Simulation summary

## Co3 Ir3 Mo2 [Pm, monoclinic], ε_[100] = +1.5%, uniaxial
mTASK results
remark: doubtful
magnetization M: 0.46 Bohr magnetons per atom

## B2 Ca1 Se4 [I4/m, tetragonal]
DFT-HSE06 results
calculated direct gap E_g,dir: 3.281 eV
directionally averaged hole effective mass (harmonic mean): 0.708 m0

## bcc Nb, [110], [001] shear strain component = +1.8%
GFN1-xTB (tight binding) results
energy difference ΔE with respect to the unstrained lattice: 0.655 meV per atom
shear stress component: 0.673 GPa

## Zr2Hf2S7Se [Cm]
CAM-B3LYP results
calculated direct gap E_g,dir: 3.747 eV